DFT results

Cu2BaO2 (I41/amd), [100] axis strained uniaxially by +2%; r²SCAN; density 5.911 g cm⁻³; nearest-neighbor distance averaged over all atoms 1.986 Å; maximum distance from Ba to its first-shell neighbors 2.922 Å; average transverse strain -0.486 %
InSbS2 (R3m), -0.75% equibiaxial strain in (0001); HSE; theoretical band gap 0.64 eV